DFT results

cubic spinel Zn2SiO4 / PBEsol / mean electron effective mass: 0.30 electron masses
monoclinic ZrO2 (space group P21/c, No. 14), +3.6% shear, axes [010] and [001] / PBEsol (remark: doubtful: the differences between the cells may be largely numerical noise or rounding) / mean electron effective mass: 1.65 electron masses
NaLiTa2O6 (space group R3, No. 146) / LDA (remark: doubtful) / mean electron effective mass: 0.81 electron masses
RbCdCl3 (space group P63mc), on the lattice of RbCdBr3 / PBEsol (remark: doubtful: the cells may differ in a second way, such as a distortion that only some of them made, so their differences needn't come from the stated change) / mean electron effective mass: 0.44 electron masses